Calculated properties

Cr3Mn3O8 (space group C2/m, no. 12), V_Mn (q = 0) (4-fold site), simulation box of 28 atoms; DFT-HSE06 (remark: not the ground state); calculated widest gap near the Fermi level: 1.772 eV; calculated gap between filled and empty levels: 1.772 eV; net spin moment of the cell: 39 μB; largest spin moment on one atom: 4.282 μB
Nb3Ru7Ir2 (space group P-4m2, no. 115), V_Ir (q = 0), supercell size: 48 atoms, reference: pure elements; DFT-r2SCAN; formation energy: 3.30 eV
HfSnO4 (space group P2/c, no. 13), (010)-oriented surface, 11.5 Å thin film; r2SCAN+D3(BJ); ionization potential: 7.40 eV
W2AlInO8 (space group Cm); revTPSS (remark: doubtful: it includes the strain energy of another functional's geometry); energy of mixing from WAlO4 and WInO4 in the C2/m structure: 18.04 meV/atom
GdPdSb, thin film exposing the (10-10) face, approximately 8 Å thick, with Ni on the outermost Pd sites; DFT-HSE06; ionization potential: 4.65 eV
ordered Ta1.5Nb0.5TiC3 (space group P3m1, no. 156), Mn_Ti (site 1 of 2), on 1 of 8 sublattice sites; DFT-PBEsol; lattice constant a: 3.108 Å; lattice constant c: 15.16 Å; mean distance from the doped site to its 6 nearest neighbours: 2.137 Å; change in volume per atom: -0.577 %
BaCaCdAs2 (space group Cmc21, no. 36), K_Ba, on 1 of 6 sublattice sites; vdW-DF-C09 (remark: doubtful: it includes the strain energy of another functional's geometry); substitution energy: 1.97 eV
Hf2Sb (space group I4/mmm, no. 139); optB88-vdW; density of states within about 0.4 eV of the Fermi level: 0.699 states/eV per atom
La2AuGe (space group P4/mmm), (110) surface, 7.7 Å film; BLYP; density of states within about 0.2 eV of the Fermi level: 0.865 states/eV per atom
Ni3AgSn3 (space group Cm, no. 8), (010)-oriented surface, 10.2 Å thin film; HISS; density of states within about 0.2 eV of the Fermi level: 0.394 states/eV per atom
RbLiCdS2 (space group F222, no. 22); DFT (LDA); calculated band gap: 1.76 eV
PdCu4Ni2 (space group P-1, no. 2); DFT-HSE06; density of states within about 0.4 eV of the Fermi level: 0.408 states/eV per atom
Ta2W4Mo (space group Cm, no. 8), V_W (q = 0) (site 1 of 4), simulation box of 28 atoms; DFT-r2SCAN; density of states within about 0.4 eV of the Fermi level: 0.561 states/eV per atom
FrCuF3 (space group I4/mcm); DFT-PBEsol; volume: 17.2 Å³ per atom
Au6Cu5 (space group Immm, no. 71), (001)-oriented surface, 17.8 Å thin film; DFT-PBEsol; surface energy: 1.39 J/m²
Al4CN2O (space group I-42m, no. 121), P_C, on 1 of 5 sublattice sites; TASK (remark: doubtful); calculated widest gap near the Fermi level: 2.354 eV